* amorphous phase of In-Ga-Zn-O with 4:1:1 cation stoichiometry, In atom (bonded to 6 O; 3.29 Å from the defect) at an O vacancy holding one H (charge -1; as H on metal; the missing O was bonded to 3 In and 1 Ga; nearest metals In at 1.6 Å, In at 1.7 Å, In at 2.5 Å, In at 3.3 Å and In at 3.4 Å): r2SCAN (remark: such values missed their lab check, which had only other elements; a learned potential made the glass; it may ionize in a larger cell; metals trap two of the electrons, and in HSE06 such forms are almost never as stable as charge +1) ¹¹⁵In quadrupolar coupling constant C_Q -232 MHz, asymmetry parameter of the nuclear quadrupole interaction 0.87
* low-density a-InGaZnO4 (ρ = 5.53 g/cm³), In atom (bonded to 6 O at 2.10 to 2.40 Å), sample 3, generated by quenching, no defect introduced: LAK on r²SCAN geometries (remark: such values missed their lab check, which had only other elements; a learned potential made the glass) ¹¹⁵In quadrupolar coupling constant C_Q 179 MHz